DFT results

crystal & case & functional & remark & quadrupole coupling C_Q of ¹⁷O [MHz] \\
\hline
amorphous indium gallium oxide with an atomic In:Ga ratio of 2:1 & O atom (bonded to 3 In and 1 Ga; to 2 In and 1 Ga without the defect; 2.74 Å from the defect) at an O vacancy holding one H (charge -1; as H on metal; the missing O was bonded to 2 In and 1 Ga; nearest metals In at 1.4 Å, In at 1.9 Å, Ga at 2.2 Å, In at 3.4 Å and In at 3.4 Å) & LAK on r²SCAN geometries & such values missed their lab check; a learned potential made the glass; metals trap two of the electrons, and in HSE06 such forms are almost never as stable as charge +1; the sign means little, as η is near 1 & 2.47 \\
non-crystalline In–Ga–Zn oxide with [In]:[Ga]:[Zn] = 2:2:1 & O atom (bonded to 2 In and 2 Ga at 1.85 to 2.57 Å), pristine structure from quench run 7 & LAK on r²SCAN geometries & such values missed their lab check; a learned potential made the glass & -4.09 \\